Computed values

Calculations on YCoAl₃ (No. 62) with r2SCAN yield a reflectance at a wavelength of 450 nm of 49 %, a reflectance at a wavelength of 550 nm of 45 %, a reflectance at a wavelength of 633 nm of 41 % and a reflectance at a wavelength of 650 nm of 41 %.
Calculations on B2 zirconium cobalt (No. 221) with r2SCAN yield a reflectance at a wavelength of 450 nm of 51 %, a reflectance at a wavelength of 550 nm of 45 %, a reflectance at a wavelength of 633 nm of 45 % and a reflectance at a wavelength of 650 nm of 44 %.